Calculated properties

α-Al2O3 [No. 167], (Si_Al–Zn_Al) defect complex, charge +1, spin 1/2, about C1 symmetry, nucleus: Zn with 6 O at 1.92 to 2.24 Å, part of the defect, 2.07 Å from the atom with the most spin / PBEsol on HSE06 geometries / quadrupole coupling eQVzz/h of ⁶⁷Zn -26.8 MHz / net spin on the atom (in its Voronoi cell) 0.143 electrons